| Compound | System | Method | Remark | Segregation energy of Lu from the film's middle, negative if favorable [eV per Lu] |
|---|---|---|---|---|
| unsupported (001) nanosheet comprising 6 cationic layers of orthorhombic Pca21-ZrO₂ | polar along c, 1×2 in-plane supercell, 2 ion pairs adsorbed (OH⁻ on the positive side, H⁺ on the negative side), 2 substitutional lutetium on zirconium sites and 1 oxygen vacancy per 53 Å² supercell, dopants in the cation plane nearest the negative polar surface | r²SCAN on r²SCAN+rVV10 geometries | the same calculation in r2SCAN+rVV10 missed its lab check; the doped film is only metastable with the dopants in the middle; includes a rearrangement of a face with the dopants in the middle | -0.107 |